Computed values

[optB88-vdW//rev-vdW-DF2] elementary step CH3OH* → CH3* + OH* over Mo(110) in the presence of 12.5 preadsorbed CO species per nm², supercell area of 1.12 nm² (remark: not checked against measurements): ΔE_rxn (species adsorbed separately) = -0.39 eV